Calculations on BaFeN3 in Amm2 with r²SCAN yield a formation energy of -0.27 eV/atom.
Calculations on HgO2Sr in No. 166 with a fit to the RPA's screening (on r2SCAN's bands) yield an inverse range of the screening of 1.30 Å⁻¹.
With r²SCAN, we obtain for InMo3Se4 in No. 2 a formation energy of -0.56 eV/atom.
With r2SCAN+rVV10, we obtain for As2TeS2 in Pnn2 a magnetic moment of 0.00 μB/atom.
With r²SCAN, we obtain for GeNbTc2 in No. 225 a magnetic moment of 0.00 μB/atom.
Calculations on LiCu2VS4 in P-42m with HSE yield a theoretical least direct gap of 2.10 eV, a density of 2.94 g/cm³ and an energy above competing phases of 13 meV/atom.
Calculations on Al3AuLa in No. 107 with r²SCAN yield a shear modulus of 54 GPa and a Young's modulus of 135 GPa.
With r²SCAN, we obtain for Bi2Ca11O11 in No. 53 a contrast of the reflectance between polarisations at 633 nm of 31 points.
With r²SCAN, we obtain for B4Os4SrTh in No. 22 a formation energy of -0.43 eV/atom.
With r²SCAN, we obtain for Be2SiCN4 in I-42m a density of 3.32 g/cm³, an energy above competing phases of 182 meV/atom and a cohesive energy of 5.69 eV/atom.
With r²SCAN, we obtain for KLi7O8 in No. 164 a formation energy of -1.46 eV/atom.
Calculations on Heusler GeMnRh2 with GGA-PBEsol yield a phonon-limited resistivity at 300 K along the best direction of 23.58 μΩ cm, a mean spin polarisation of a current that phonons alone scatter of 47 %, a size of the mean spin polarisation of a current that phonons alone scatter of 47 % and a largest spin polarisation along any direction of a current that phonons alone scatter of 47 %.
With HSE, we obtain for Ga2Mg3Sb2Se2Te in No. 44 a theoretical least direct gap of 1.69 eV.
With r²SCAN, we obtain for the (0001) surface of IrAlSi6 in R-3m a surface energy of 1.24 J/m2.
With HSE06, on the structure from r2SCAN+U, of the electrons alone, at long wavelengths, we obtain for CaCoO6Ti2 in No. 146 a birefringence of 0.118 and a refractive index of 2.227.
Calculations on K2LiO4V in No. 61 with r²SCAN yield a density of 2.50 g/cm³ and a cohesive energy of 4.81 eV/atom.
Calculations on O2Te in No. 154 with r²SCAN yield a formation energy of -1.05 eV/atom. As measured, O2Te (P41212) has a formation enthalpy of -1.11 eV/atom (298 K).
With r²SCAN, we obtain for the (100) CdGe2P4Zn surface in No. 82 a surface energy of 0.81 J/m2.
Calculations on Cd4Mg2NaTe8Y in No. 164 with r2SCAN+rVV10 yield a volume of 33.6 Å³/atom.
With r2SCAN, with independent particles, we obtain for Ag4Li5Sb3 in No. 156 a film's extinction coefficient k at 365 nm of 2.96 and a film's refractive index n at 365 nm of 3.68.
Calculations on Cs3GaSb2 in No. 71 with r²SCAN yield a volume of 50.3 Å³/atom.
Calculations on Fe4NiPt in No. 156 with r²SCAN yield a magnetic moment of 2.19 μB/atom.
With r2SCAN+U, we obtain for Gd2Ti2O7 in Fd-3m a volume of 12.0 Å³/atom.
With r²SCAN, we obtain for P2Pd2Rb in No. 15 a shear modulus of 14 GPa and a Young's modulus of 39 GPa.